Computed values

Q: What does PBEsol with spin–orbit coupling give for TaGa<sub>2</sub>Al intermetallic (No. 119)?
A: The intraband plasma frequency Ω<sub>p</sub> is 1.9 eV, the Fermi-surface rms of the electron group velocity is 0.40 ×10⁶ m/s, the ħω_ln is 19 meV, the Allen–Dynes root-mean-square phonon frequency ω<sub>2</sub> is 24 meV, the λ⟨ω²⟩ is 51 meV² and the phonon energy at 50% of the integrated e-ph coupling strength λ is 20 meV.

Q: What does r2SCAN with spin–orbit coupling give for hole transport in hafnium trisulfide (No. 11)?
A: The 300 K Seebeck coefficient when doped to 1e+18 carriers per cubic centimeter is 603 μV/K, the 300 K Seebeck coefficient when doped to 1e+19 carriers per cubic centimeter is 406 μV/K, the 300 K Seebeck coefficient when doped to 1e+20 carriers per cubic centimeter is 217 μV/K and the 300 K Seebeck coefficient when doped to 1e+21 carriers per cubic centimeter is 73 μV/K.